compound	case	functional	remark	result
reaction Ru(EtCp)2* → Ru(cyclo[C(CH2CH3)CCHCHCH])(EtCp)* + H* on Ru(10-15) precovered with 5.9 CO per nm²	cell cross-section 1.69 nm^2	optB88-vdW//rev-vdW-DF2	the same calculation in rev-vdW-DF2 missed its lab check on clean surfaces' barriers; the barrier may be too low, as DFT didn't follow the whole path; any barrier to entering the layer is left out	energy of the transition state relative to the gas-phase reactant -2.80 eV
a-GaZnO (Ga:Zn = 5:1)	O atom (bonded to 2 Ga and 1 Zn; 2.69 Å from the defect) at interstitial H (charge +1; as a hydroxyl; nearest metals Ga at 2.4 Å, Ga at 2.5 Å, Ga at 2.9 Å, Ga at 3.0 Å and Ga at 3.0 Å)	LAK on r2SCAN geometries	such values missed their lab check; a learned potential made the glass	quadrupole coupling C_Q of ¹⁷O 4.99 MHz